* orthorhombic YGe3 (010)/cubic GaSb (100) junction: r2SCAN+rVV10 shortest film–substrate distance 2.71 Å